Calculated properties

formula; symmetry; case; theory; remark; m_e* [m_0]
O3 Si1 Zn1; R32, #155; under uniaxial strain of +4.5% in the [11-20] direction; PBEsol; -; 0.31
La1 O3 Y1; P3m1, #156; -; mBJ; doubtful; 5.22
Pt1 S4 Sn1; P2/m, #10; -; PBE+D3(BJ); -; 0.48
cotunnite-type CaF2; -; -; PBEsol; -; 0.54